Hf1 O4 V1 (space group C2/m), at a temperature of 600 K by r2SCAN+U => phonon frequency below which 50% of the heat is carried 57 cm-1, phonon frequency below which 90% of the heat is carried 312 cm-1